Simulation summary

formula & space group & theory & result \\
\hline
ordered AgTe0.5S0.5 & Cm, monoclinic & r2SCAN+rVV10 & DOS at the Fermi level (SOC included) 0.005 per eV per atom \\
Rh2VIn & P4/mmm & r²SCAN & relative change in magnetic moment per unit volumetric strain, (dM/M)/(dV/V) 1.94; bulk modulus 193 GPa \\
titanium(III) oxyfluoride & Pmmn, orthorhombic & r2SCAN+U+rVV10 & titanium electric field gradient (V_zz) 3.64 ×10²¹ V/m²; η_Q(Ti) 0.03; magnitude of the Ti quadrupole coupling constant 21.7 MHz; position of the highest-frequency peak in the titanium NQR spectrum 4.66 MHz; oxygen electric field gradient (V_zz) -1.93 ×10²¹ V/m²; η_Q(O) 0.25 \\
BaPdInSn intermetallic & R3m, rhombohedral & r²SCAN & DOS at the Fermi level (SOC included) 0.50 per eV per atom \\